Computed values

DFT (r2SCAN) run on CrCo20Sn2B6 (space group Fm-3m) finished: ΔEf = -0.1 eV per atom
vdW-DF-cx run on Ta3SeS8 (space group P2_1/m) finished: ΔEf = -0.9 eV per atom
r²SCAN+rVV10 run on HgBS (space group P-3m1) finished: ΔEf = -0.3 eV per atom
DFT (r2SCAN) run on Mn2TaGa (space group Fm-3m) finished: ΔEf = -0.2 eV per atom
DFT (r2SCAN) run on ZrNbB4 (space group P6/mmm) finished: ΔEf = -0.9 eV per atom
DFT (r2SCAN) run on TlGa8Al3O17 (space group R3m), no spin finished: ΔEf = -2.3 eV per atom
hybrid DFT (HSE06) run on HgAl2SiAs4 (space group Pmn2_1) finished: ΔEf = -0.3 eV per atom
hybrid DFT (HSE06) run on Na2PdC4 (space group P2_1/c) finished: ΔEf = 0.3 eV per atom
DFT (r2SCAN) run on CaAlSi (space group Pnma) finished: ΔEf = -0.4 eV per atom
DFT (r2SCAN) run on Zn4P6N12S (space group I-43m) finished: ΔEf = -0.7 eV per atom
DFT (r2SCAN) run on SrCN2 (space group Pnnm) finished: ΔEf = -1.0 eV per atom [experimental value: SrCN2 (phase not stated): formation enthalpy -72.5 kcal/mol (298 K)]
DFT (r2SCAN) run on LiMn9Ge8Te18 (space group Cmmm) finished: ΔEf = -0.3 eV per atom